{"compound": "orthorhombic Fe2CoCu", "space_group": "#47", "system": "(110) face, slab thickness = 6.2 Å", "method": "SevenNet-l3i5 (machine-learned potential)", "surface energy per unit area [J/m²]": 2.16}
{"compound": "KFeCl3", "space_group": "Pnma", "system": "(001) surface, 14.2 Å film", "method": "MACE-MPA-0 (machine-learned potential)", "surface energy per unit area [J/m²]": 0.22}
{"compound": "monoclinic Nb2W3Mo2", "space_group": "#12", "system": "(100) face, slab thickness = 9.9 Å", "method": "r2SCAN", "remark": "doubtful: it includes the strain energy of another functional's geometry", "surface energy per unit area [J/m²]": 3.27}
{"compound": "trigonal TaNbN", "space_group": "#156", "system": "(11-20) face, slab thickness = 6.2 Å", "method": "rev-vdW-DF2", "remark": "doubtful: it includes the strain energy of another functional's geometry", "surface energy per unit area [J/m²]": 3.05}
{"compound": "WN", "space_group": "P63mc", "system": "(10-10) surface, 5.0 Å film", "method": "PBEsol", "surface energy per unit area [J/m²]": 1.40}
{"compound": "Cu", "space_group": "Fm-3m", "system": "(111) surface, 12.6 Å film", "observed": "Cu (Fm-3m): mean surface energy 1.67 J/m²", "method": "PW91", "remark": "doubtful: it includes the strain energy of another functional's geometry", "surface energy per unit area [J/m²]": 1.28}
{"compound": "orthorhombic NbMo2", "space_group": "#69", "system": "(100) face, slab thickness = 7.9 Å", "method": "PET-MAD-S 1.6 (machine-learned potential)", "surface energy per unit area [J/m²]": 3.12}
{"compound": "wurtzite GaP", "space_group": "#186", "system": "(10-10) face, slab thickness = 10.0 Å", "observed": "GaP (F-43m): surface energy 0.94 J/m² ((110) face, fracture energy, fracture experiments)", "method": "PBEsol", "surface energy per unit area [J/m²]": 0.75}